We ran rev-vdW-DF2 on the band of the symmetric Si-C stretch of CH3 bonded to Si (mixed with the symmetric Si-O stretch of O bonded to two Si; 4 modes per cell) on α-cristobalite SiO2(101) surface with 2.4 trimethylsiloxy and 2.4 OH groups per nm² (simulation cell of 1.6 nm²) (remark: such values missed their lab check in r2SCAN+rVV10; one of several forms of this termination; less sure, as it couples to atoms that were held) and found that its intensity-weighted ⟨ν̃_harm⟩ is 582 1/cm.